First-principles data

Task: estimate the vdW-DF-C09 result for the (100) surface plane of KMnTe2 (I-4m2) (d_slab = 4.3 Å) (remark: doubtful: it includes the strain energy of another functional's geometry).
Answer: surface energy 0.54 J/m2

Task: estimate the PBEsol+D3(BJ) result for the (100) surface plane of Al4PAs2Sb (I-42m) (d_slab = 11.5 Å) (remark: doubtful: it includes the strain energy of another functional's geometry).
Answer: surface energy 1.31 J/m2

Q: What does DFT-LDA give for the (100) surface plane of TiTa (P4/nmm) (d_slab = 14.7 Å) (remark: doubtful: it includes the strain energy of another functional's geometry)?
A: The surface energy is 2.27 J/m2.

Task: estimate the DFT (PBEsol) result for the (100) surface of YTi2Ir2 (I4/mmm) (8.4 Å film).
Answer: surface energy 1.94 J/m2

Q: What does r2SCAN meta-GGA give for the (010) surface plane of M'-ytterbium tantalate (d_slab = 16.0 Å)?
A: The surface energy is 0.81 J/m2.

Task: estimate the SG4 result for the (10-10) surface plane of Mg3Y3IrPt2 (P-62m) (d_slab = 6.3 Å) (remark: doubtful: it includes the strain energy of another functional's geometry).
Answer: surface energy 1.34 J/m2

Q: What does DFT-LDA give for the (100) surface plane of CoNi2Au3Sn6 (C2/m) (d_slab = 19.0 Å) (remark: doubtful: it includes the strain energy of another functional's geometry)?
A: The surface energy is 1.35 J/m2.

Task: estimate the DFT (PBEsol) result for the (110) surface plane of Sc2Ag3Ga2 (Cmmm) (d_slab = 12.0 Å).
Answer: surface energy 1.30 J/m2